tetragonal PdCuZn (space group I4mm) | r2SCAN meta-GGA | Cu–Zn nearest-neighbor distance: 2.51 angstrom | Pd–Zn nearest-neighbor distance: 2.60 angstrom